Ir$_{8}$Pt [I4/mmm], (100) slab, 8.1 Å film
functional: r2SCAN
work function Φ: 4.90 eV

NbIr$_{3}$ [P6$_{3}$/mmc], (10$\bar{1}$0) slab, 9.6 Å film
functional: r2SCAN+SOC
work function Φ: 4.59 eV

Ca$_{5}$Pb$_{3}$ [P6$_{3}$/mcm], (10$\bar{1}$1) slab, 7.8 Å film
functional: PBEsol
work function Φ: 3.13 eV

Pd2Te3 [R-3], (11-20) surface, 10.6 Å film
functional: PBEsol
work function Φ: 4.89 eV

Mg$_{2}$YNi [Cmcm], (001) slab, 12.3 Å film
functional: HSE06
work function Φ: 3.22 eV

Ba$_{2}$MgAu, thin (110)-oriented layer, about 8 Å thick (on the ordered crystal's own axes), with Ag for the outermost Au
functional: PBEsol
work function Φ: 2.51 eV

SrZnIn2Sn [I4mm], (100) surface, 9.5 Å film
functional: optB88-vdW
work function Φ: 4.08 eV

BaSr [Fd-3m], (311) surface, 11.5 Å film
functional: HSE06
work function Φ: 2.40 eV

NbFeP [Pnma], (010) surface, 5.3 Å film
functional: r2SCAN
remark: doubtful
work function Φ: 4.44 eV

Sr$_{2}$ZnAl$_{3}$ [Cm], (010) slab, 11.7 Å film
functional: PBEsol
work function Φ: 3.34 eV

BaNi3 [P63/mmc], (11-20) surface, 10.2 Å film
functional: HSE06
work function Φ: 2.70 eV

Sc$_{5}$NiAg$_{4}$ [P4/mmm], (110) slab, 6.9 Å film
functional: PBEsol
work function Φ: 3.51 eV